## Nb5C2Ge2Sn (R3m)
PET-MAD-S 1.6 (machine-learned potential) results
lowest optical phonon at the zone centre (negative if imaginary): -53.26 cm⁻¹

## hafnium ditelluride (P-3m1)
r2SCAN+rVV10 results
lowest optical phonon at the zone centre (negative if imaginary): 94.86 cm⁻¹

## hexagonal cadmium telluride
PBE results
lowest optical phonon at the zone centre (negative if imaginary): 23.85 cm⁻¹

## CoFe6Mn (P4/mmm)
PET-OMat-S (machine-learned potential) results
lowest optical phonon at the zone centre (negative if imaginary): 169.2 cm⁻¹

## ordered Ga0.5Al0.5 (R-3m), -2% isotropic strain within the (0001) plane
PBEsol results
remark: doubtful: the k-mesh, or the interpolation on it, may be too coarse
lowest optical phonon at the zone centre (negative if imaginary): 68.61 cm⁻¹

## Ti2MoHfO8 (P422)
MACE-MPA-0 (machine-learned potential) results
lowest optical phonon at the zone centre (negative if imaginary): -65.76 cm⁻¹

## MoSiC2 (P3m1)
PET-MAD-S 1.6 (machine-learned potential) results
lowest optical phonon at the zone centre (negative if imaginary): 76.93 cm⁻¹

## B2 PtAl (Pm-3m), -0.75% biaxial strain in the (001) plane
PET-OMAD-S (machine-learned potential) results
lowest optical phonon at the zone centre (negative if imaginary): 223.1 cm⁻¹

## WTaO4 (Cmmm)
PET-OMAD-S (machine-learned potential) results
lowest optical phonon at the zone centre (negative if imaginary): 116.8 cm⁻¹

## AlCd (Fd-3m)
MACE-MPA-0 (machine-learned potential) results
lowest optical phonon at the zone centre (negative if imaginary): 100.2 cm⁻¹

## Zr3Si3N8 (P-6)
PBEsol results
lowest optical phonon at the zone centre (negative if imaginary): -158.3 cm⁻¹
mean electronic relative permittivity: 6.078
long-wavelength refractive index (mean over directions): 2.465
birefringence (extraordinary less ordinary index): 0.091

## YScAl2O6 (P-3m1)
PBEsol results
lowest optical phonon at the zone centre (negative if imaginary): 121.2 cm⁻¹